Calculated properties

r2SCAN meta-GGA run on SnGeO4 (Cmmm), at 300 K finished: wavenumber below which vibrational modes carry 50% of the heat current = 110 1/cm, wavenumber below which vibrational modes carry 90% of the heat current = 249 1/cm
r²SCAN+U+rVV10 run on vanadium dibromide (P-3m1, No. 164), for T = 300 K finished: wavenumber below which vibrational modes carry 50% of the heat current = 61 1/cm, wavenumber below which vibrational modes carry 90% of the heat current = 102 1/cm
r²SCAN+U run on Y2NiPdO6 (P21/c, No. 14), for T = 600 K finished: wavenumber below which vibrational modes carry 50% of the heat current = 70 1/cm, wavenumber below which vibrational modes carry 90% of the heat current = 239 1/cm
r2SCAN meta-GGA run on CuAlGeS4 (I-4), at 300 K finished: wavenumber below which vibrational modes carry 50% of the heat current = 46 1/cm, wavenumber below which vibrational modes carry 90% of the heat current = 78 1/cm
r2SCAN meta-GGA run on EuZnSbF (P4/nmm), at 300 K finished: wavenumber below which vibrational modes carry 50% of the heat current = 44 1/cm, wavenumber below which vibrational modes carry 90% of the heat current = 87 1/cm
r2SCAN meta-GGA run on Y2Si4CN6 (P21/c, No. 14), for T = 600 K finished: wavenumber below which vibrational modes carry 50% of the heat current = 144 1/cm, wavenumber below which vibrational modes carry 90% of the heat current = 608 1/cm
r2SCAN meta-GGA run on SrHfWO6 (P-31c, No. 163), for T = 300 K finished: wavenumber below which vibrational modes carry 50% of the heat current = 49 1/cm, wavenumber below which vibrational modes carry 90% of the heat current = 145 1/cm
r2SCAN meta-GGA run on MgIn2(BO3)2 (P-1), at 300 K finished: wavenumber below which vibrational modes carry 50% of the heat current = 58 1/cm, wavenumber below which vibrational modes carry 90% of the heat current = 200 1/cm
r2SCAN meta-GGA run on Cd4OF6 (P42/nmc), at 300 K finished: wavenumber below which vibrational modes carry 50% of the heat current = 42 1/cm, wavenumber below which vibrational modes carry 90% of the heat current = 124 1/cm
r²SCAN+rVV10 run on ordered Sr0.25Ca0.75Se (P4/mmm, No. 123), for T = 600 K finished: wavenumber below which vibrational modes carry 50% of the heat current = 67 1/cm, wavenumber below which vibrational modes carry 90% of the heat current = 123 1/cm
r2SCAN meta-GGA run on LaBiO3 (Pnma), at 300 K finished: wavenumber below which vibrational modes carry 50% of the heat current = 49 1/cm, wavenumber below which vibrational modes carry 90% of the heat current = 183 1/cm
r²SCAN+rVV10 run on BaSr3Bi2O (I4mm, No. 107), for T = 600 K finished: wavenumber below which vibrational modes carry 50% of the heat current = 39 1/cm, wavenumber below which vibrational modes carry 90% of the heat current = 117 1/cm
r2SCAN meta-GGA run on ordered Sr0.5Ca1.5Ge (Pmc21, No. 26), for T = 600 K finished: wavenumber below which vibrational modes carry 50% of the heat current = 43 1/cm, wavenumber below which vibrational modes carry 90% of the heat current = 126 1/cm
r2SCAN meta-GGA run on magnesium dititanate (Cmcm, No. 63), for T = 600 K finished: wavenumber below which vibrational modes carry 50% of the heat current = 102 1/cm, wavenumber below which vibrational modes carry 90% of the heat current = 651 1/cm
r²SCAN+U run on Co2Mn3O8 (Pmn21), at 300 K finished: wavenumber below which vibrational modes carry 50% of the heat current = 84 1/cm, wavenumber below which vibrational modes carry 90% of the heat current = 154 1/cm
r²SCAN+U run on Sr3YCoO6 (R-3c), at 300 K finished: wavenumber below which vibrational modes carry 50% of the heat current = 74 1/cm, wavenumber below which vibrational modes carry 90% of the heat current = 198 1/cm
r2SCAN meta-GGA run on NaNdO2 (I41/amd), at 300 K finished: wavenumber below which vibrational modes carry 50% of the heat current = 55 1/cm, wavenumber below which vibrational modes carry 90% of the heat current = 219 1/cm
r²SCAN+U run on MgZnMnO4 (Imma), at 300 K finished: wavenumber below which vibrational modes carry 50% of the heat current = 80 1/cm, wavenumber below which vibrational modes carry 90% of the heat current = 246 1/cm
r²SCAN+U run on MgVSi2O6 (C2/c), at 600 K finished: wavenumber below which vibrational modes carry 50% of the heat current = 91 1/cm, wavenumber below which vibrational modes carry 90% of the heat current = 321 1/cm
r2SCAN meta-GGA run on KCa12Si4O18(SO4)2F (R-3m), at 300 K finished: wavenumber below which vibrational modes carry 50% of the heat current = 53 1/cm, wavenumber below which vibrational modes carry 90% of the heat current = 186 1/cm
r²SCAN+U run on Y2ZnMnO6 (P21/c, No. 14), for T = 600 K finished: wavenumber below which vibrational modes carry 50% of the heat current = 69 1/cm, wavenumber below which vibrational modes carry 90% of the heat current = 242 1/cm
r2SCAN meta-GGA run on Bi2MgHfO6 (R3, No. 146), for T = 300 K finished: wavenumber below which vibrational modes carry 50% of the heat current = 37 1/cm, wavenumber below which vibrational modes carry 90% of the heat current = 99 1/cm
r²SCAN+rVV10 run on SrMg2Sb2 (P-3m1, No. 164), for T = 300 K finished: wavenumber below which vibrational modes carry 50% of the heat current = 62 1/cm, wavenumber below which vibrational modes carry 90% of the heat current = 95 1/cm
r²SCAN+U run on Co2TeO6 (P42/mnm, No. 136), for T = 600 K finished: wavenumber below which vibrational modes carry 50% of the heat current = 122 1/cm, wavenumber below which vibrational modes carry 90% of the heat current = 274 1/cm
r2SCAN meta-GGA run on Yb4OCl6 (P63mc, No. 186), for T = 300 K finished: wavenumber below which vibrational modes carry 50% of the heat current = 22 1/cm, wavenumber below which vibrational modes carry 90% of the heat current = 158 1/cm
r2SCAN meta-GGA run on α-Ta5Si3 (I4/mcm), at 600 K finished: wavenumber below which vibrational modes carry 50% of the heat current = 87 1/cm, wavenumber below which vibrational modes carry 90% of the heat current = 135 1/cm
r2SCAN meta-GGA run on MnZrS3 (P21/m, No. 11), for T = 300 K finished: wavenumber below which vibrational modes carry 50% of the heat current = 60 1/cm, wavenumber below which vibrational modes carry 90% of the heat current = 171 1/cm
r2SCAN meta-GGA run on ζ-divanadium pentoxide, for T = 600 K finished: wavenumber below which vibrational modes carry 50% of the heat current = 71 1/cm, wavenumber below which vibrational modes carry 90% of the heat current = 403 1/cm
r²SCAN+U run on α-NaFeO2 (R-3m), at 600 K finished: wavenumber below which vibrational modes carry 50% of the heat current = 122 1/cm, wavenumber below which vibrational modes carry 90% of the heat current = 265 1/cm
r²SCAN+rVV10 run on Pr3Au3Bi4 (I-43d, No. 220), for T = 600 K finished: wavenumber below which vibrational modes carry 50% of the heat current = 22 1/cm, wavenumber below which vibrational modes carry 90% of the heat current = 53 1/cm
r²SCAN+rVV10 run on KLaGeS4 (P21, No. 4), for T = 300 K finished: wavenumber below which vibrational modes carry 50% of the heat current = 31 1/cm, wavenumber below which vibrational modes carry 90% of the heat current = 151 1/cm
r²SCAN+rVV10 run on Ba2LaAlS5 (Cmc21, No. 36), for T = 300 K finished: wavenumber below which vibrational modes carry 50% of the heat current = 41 1/cm, wavenumber below which vibrational modes carry 90% of the heat current = 127 1/cm